DFT results

| compound | space group | system | functional | total energy per atom referenced to zero strain [meV/atom] | uniaxial tensile stress (negative in compression) [GPa] |
|---|---|---|---|---|---|
| Ba₆SiGeO₂ | I4̄2m, tetragonal | -1.5% uniaxial strain along [110] | DFT (r2SCAN) | 1.537 | -0.930 |